formula & space group & case & functional & atomic volume [Å³ per atom] \\
\hline
AlB$_{2}$N$_{2}$P & I$\bar{4}$m2, tetragonal & uniaxial strain ∥ [001]: +1.5% & PET-OMAD-S (machine-learned potential) & 9.4 \\